[PET-OMAD-S (machine-learned potential)] Hg5SSe4 [I-4m2]: elastic constant C44 = 21.10 GPa, Poisson's ratio (Hill average) = 0.378, longitudinal speed of sound in a polycrystal = 2.946 km/s, transverse speed of sound in a polycrystal = 1.303 km/s, elastic Debye temperature = 144.0 K